When a single Co adatom on Cu(111) with Ga in a quarter of its top layer is calculated with r2SCAN+rVV10 (remark: the added element's arrangement is assumed), the distance to the nearest Cu atom (at the easiest hop's saddle) is 2.29 Å, the height above the clean surface's outermost atom (at the easiest hop's saddle) is 1.65 Å, the Bader charge (at the easiest hop's saddle) is 0.18 e and the magnitude of its Hirshfeld spin moment (at the easiest hop's saddle) is 2.11 μB.